DFT results

When In3Na5O4 [Pmm2] ([010] axis strained uniaxially by -0.5%) is calculated with r2SCAN+D3(BJ) (remark: doubtful), the density of states within about 0.4 eV of the Fermi energy is 0.115 states/eV per atom.
When Hf3NbO8 [Pm-3m] ((001) biaxial strain, ε∥ = +3%, ε⊥ = 0) is calculated with DFT (r2SCAN) (remark: doubtful: the average over energy may be far from the value at the Fermi level itself, and can even change the other way), the density of states within about 0.4 eV of the Fermi energy is 0.338 states/eV per atom.
When Ti4CoAl7 [Imm2] (-4.5% biaxial strain in the (001) plane, other dimensions held) is calculated with AM05, the density of states within about 0.4 eV of the Fermi energy is 0.532 states/eV per atom, the energy relative to the unstrained structure is 62.71 meV atom⁻¹ and the mean in-plane stress (negative in compression) is -16.75 GPa.
We ran r2SCAN+rVV10 on Sn2S3Se [P-3m1] and found that its density of states within about 0.4 eV of the Fermi energy is 0.148 states/eV per atom.
When Mn2PtPd [Pmmm] ([100] axis strained by +3.6%, remaining dimensions unchanged) is calculated with DFT (PBEsol) (remark: doubtful: the run may have ended in a false, metastable or unconverged electronic or spin state), the density of states within about 0.4 eV of the Fermi energy is 0.531 states/eV per atom.
We ran DFT (PBEsol) on WReO6 [Cmmm] (using the WMoO6 cell parameters) and found that its density of states within about 0.4 eV of the Fermi energy is 0.216 states/eV per atom.
When D8m pentatungsten trisilicide is calculated with DFT (PBE), the density of states within about 0.4 eV of the Fermi energy is 0.555 states/eV per atom.
We ran DFT (PBE) on TaNb3Co8 [P-4m2] and found that its density of states within about 0.4 eV of the Fermi energy is 1.437 states/eV per atom.
We ran vdW-DF-C09 on CuSe (cupric selenide) [Cmcm] ((001) biaxial strain, ε∥ = +1.6%, ε⊥ = 0) and found that its density of states within about 0.4 eV of the Fermi energy is 0.425 states/eV per atom, its energy relative to the unstrained structure is 6.808 meV atom⁻¹ and its mean in-plane stress (negative in compression) is 3.174 GPa.
We ran DFT (PBEsol) on Ru2IrAg [Pmm2] (+0.5% biaxial strain parallel to (001)) and found that its density of states within about 0.4 eV of the Fermi energy is 1.141 states/eV per atom, its energy relative to the unstrained structure is 1.002 meV atom⁻¹ and its mean in-plane stress (negative in compression) is 2.163 GPa.
We ran DFT-LDA on MnFeNi6 [P4/mmm] (+1.6% biaxial strain in the (001) plane) and found that its density of states within about 0.4 eV of the Fermi energy is 1.051 states/eV per atom, its spin polarisation near the Fermi level is -10.32 %, its maximum spin magnetic moment on a single atom is 2.852 Bohr magnetons, its energy relative to the unstrained structure is 4.426 meV atom⁻¹ and its mean in-plane stress (negative in compression) is 4.205 GPa.
When WGe2SiO8 [Immm] (+2.4% biaxial strain parallel to (001)) is calculated with DFT-LDA, the density of states within about 0.4 eV of the Fermi energy is 0.233 states/eV per atom, the energy relative to the unstrained structure is 18.60 meV atom⁻¹ and the mean in-plane stress (negative in compression) is 12.25 GPa.
When Nb2Co2CuAg [Pmma] ([100], [010] shear strain component = +4.5%) is calculated with AM05, the density of states within about 0.4 eV of the Fermi energy is 1.319 states/eV per atom, the spin polarisation near the Fermi level is -2.74 % and the maximum spin magnetic moment on a single atom is 0.410 Bohr magnetons.
We ran revPBE on NbWTi2O8 [Imm2] ([010] axis strained uniaxially by +2%) and found that its density of states within about 0.4 eV of the Fermi energy is 0.577 states/eV per atom.
When ZrMo3Te8 [Pm] (at a pressure of 1 GPa) is calculated with rVV10, the density of states within about 0.4 eV of the Fermi energy is 0.508 states/eV per atom.
We ran DFT (r2SCAN) on TiVW2N2 [C222] and found that its density of states within about 0.4 eV of the Fermi energy is 0.406 states/eV per atom and its ΔE vs. Imm2 order is -3.286 meV atom⁻¹.